Calculated properties

Task: estimate the SCAN result for SrPb3 (Pm-3m, no. 221) (ε_biax = +1% in the (111) plane).
Answer: near-Fermi-level density of states (DOS, window half-width ≈ 0.2 eV) 0.338 states/eV per atom, energy relative to the unstrained structure 1.545 meV atom⁻¹ and average in-plane stress (tensile positive) 0.772 GPa